Simulation summary

Compound & Theory & Remark & Result \\
\hline
Y on amorphous Al2O3 & DFT (r2SCAN) & a learned potential made the glass & work function of the metal surface exposed by separating the interface 3.01 eV \\
CoPt/amorphous Al$_2$O$_3$ stack & DFT (r2SCAN) & a learned potential made the glass & work function of the metal surface exposed by separating the interface 4.79 eV; work of separation W$_{sep}$ without relaxation 1.44 J m-2 \\
W3Re on amorphous Al2O3 & DFT (r2SCAN) & a learned potential made the glass & work function of the metal surface exposed by separating the interface 4.21 eV; work of separation W$_{sep}$ without relaxation 2.43 J m-2 \\
Ba$_3$Mo/amorphous Al$_2$O$_3$ stack & DFT (r2SCAN) & a learned potential made the glass & work function of the metal surface exposed by separating the interface 2.33 eV \\
Pb3Ni on amorphous Al2O3 & DFT (r2SCAN) & a learned potential made the glass & work function of the metal surface exposed by separating the interface 3.94 eV; work of separation W$_{sep}$ without relaxation 0.235 J m-2 \\
Ti$_3$Ru/amorphous Al$_2$O$_3$ stack & DFT (r2SCAN) & a learned potential made the glass & work function of the metal surface exposed by separating the interface 3.55 eV; work of separation W$_{sep}$ without relaxation 3.79 J m-2 \\
AlSc/amorphous ZrO$_2$ stack & DFT (r2SCAN) & a learned potential made the glass & work function of the metal surface exposed by separating the interface 3.16 eV; work of separation W$_{sep}$ without relaxation 3.87 J m-2 \\
ReW/amorphous Al$_2$O$_3$ stack & DFT (r2SCAN) & a learned potential made the glass & work function of the metal surface exposed by separating the interface 4.34 eV; work of separation W$_{sep}$ without relaxation 2.18 J m-2 \\
IrNb/amorphous ZrO$_2$ stack & DFT (r2SCAN) & a learned potential made the glass & work function of the metal surface exposed by separating the interface 3.93 eV; work of separation W$_{sep}$ without relaxation 3.45 J m-2 \\
MnSi/amorphous HfSiO$_4$ stack & DFT (r2SCAN) & a learned potential made the glass & work function of the metal surface exposed by separating the interface 4.76 eV; work of separation W$_{sep}$ without relaxation 0.697 J m-2 \\
PtZr/amorphous Al$_2$O$_3$ stack & DFT (r2SCAN) & a learned potential made the glass & work function of the metal surface exposed by separating the interface 3.36 eV; work of separation W$_{sep}$ without relaxation 2.88 J m-2 \\
GaNb/amorphous HfSiO$_4$ stack & DFT (r2SCAN) & a learned potential made the glass & work function of the metal surface exposed by separating the interface 4.32 eV; work of separation W$_{sep}$ without relaxation 0.661 J m-2 \\